Simulation summary

1. Ge2TeS in R-3m: r2SCAN bulk modulus 59 GPa